Task: estimate the r2SCAN result for AlN (Cmc2_1).
Answer: E_f -1.62 eV per atom
Experiment gives AlN (hexagonal, P63mc) a formation enthalpy of -318 kJ/mol (298.15 K).

Task: estimate the r2SCAN result for Na3V5O14 (P1).
Answer: E_f -2.47 eV per atom

Task: estimate the r2SCAN result for HfZrSiN4 (Imma).
Answer: E_f -1.37 eV per atom

Q: What does r2SCAN+rVV10 give for Ba2CaBiO6 (Fm-3m)?
A: The E_f is -2.31 eV per atom.

Q: What does r2SCAN give for Hf4Mo4B16H (P3m1)?
A: The E_f is -0.55 eV per atom.

Task: estimate the PBEsol result for NiPt3Sn4 (P-3m1).
Answer: E_f -0.52 eV per atom

Task: estimate the r2SCAN result for Y2Sc4WN8 (C2/m).
Answer: E_f -1.71 eV per atom

Q: What does r2SCAN give for Mn3Ni2Si (Fd-3m)?
A: The E_f is -0.41 eV per atom.

Q: What does r2SCAN give for LiGdAg7Hg16Ga7S32 (P-42m)?
A: The E_f is -0.48 eV per atom.

Q: What does r2SCAN+rVV10 give for Ca2BeGeSiO7 (P2_1)?
A: The E_f is -2.97 eV per atom.

Task: estimate the r2SCAN result for Ho2Ni12As7 (P-6).
Answer: E_f -0.56 eV per atom

Q: What does r2SCAN give for Mg2BeZn3P4 (P-3m1)?
A: The E_f is -0.49 eV per atom.

Q: What does r2SCAN give for Pd6GaO8 (Fm-3m)?
A: The E_f is -0.78 eV per atom.

Task: estimate the r2SCAN+rVV10 result for Na3AsO3S (R3c).
Answer: E_f -1.67 eV per atom

Q: What does r2SCAN give for AgHgVO4 (P2_1/c)?
A: The E_f is -1.44 eV per atom.

Q: What does r2SCAN give for Ti2V3CrB2C4 (Pmmn)?
A: The E_f is -0.74 eV per atom.

Task: estimate the r2SCAN+rVV10 result for Li3B2N2 (Immm).
Answer: E_f -0.78 eV per atom

Q: What does HSE06 give for Ti7Sn16SeO48 (Cmmm)?
A: The E_f is -2.02 eV per atom.

Q: What does r2SCAN give for Ta7B2C6 (P-3m1)?
A: The E_f is -0.69 eV per atom.

Q: What does HSE06 give for Cd2SiO4 (R-3)?
A: The E_f is -1.89 eV per atom.

Q: What does r2SCAN+rVV10 give for Nb4SeS (P4mm)?
A: The E_f is -0.71 eV per atom.

Q: What does r2SCAN+rVV10 give for SnO (Pca2_1)?
A: The E_f is -1.41 eV per atom.
When SnO (romarchite, P4/nmm) is measured, the formation enthalpy is -280.71 kJ/mol.

Q: What does r2SCAN+U give for Mg3NiV4P16O48 (P2)?
A: The E_f is -2.51 eV per atom.

Q: What does r2SCANh give for BiTa7V7ReO40 (Cm)?
A: The E_f is -2.64 eV per atom.